Simulation summary

- HfO2 (space group Pca21), interstitial O, charge -1, spin 1/2, about C1 symmetry, nucleus: O with 3 Hf at 2.05 to 2.14 Å, 2.48 Å from the atom with the most spin: r2SCAN on HSE06 geometries (remark: this charge is never the stable one; the electron may be partly the host's own; in a test radical the isotropic part was over 25% off the all-electron value) a$_{iso}$(¹⁷O) -7.74 MHz, anisotropic ¹⁷O hyperfine coupling constant b (A∥ = a + 2b) -6.23 MHz
- low quartz (silicon dioxide), defect pair of the F interstitial and a C-on-O substitution, charge 0, spin 1/2, about C1 symmetry, nucleus: O with 2 Si at 1.61 Å, 2.86 Å from the atom with the most spin: DD-PBE0 on HSE06 geometries a$_{iso}$(¹⁷O) -3.69 MHz, anisotropic ¹⁷O hyperfine coupling constant b (A∥ = a + 2b) -3.06 MHz, C$_Q$(¹⁷O) -5.15 MHz, local spin population from Voronoi analysis 0.017 electrons